Formula	Symmetry	Method	Average volume per atom [Å3/atom]
half-Heusler LuPtSb	F4̄3m	DFT-r2SCAN	22.8
monoclinic Li₄N₆Si₂Sr₃	C2/m	PBE0	12.6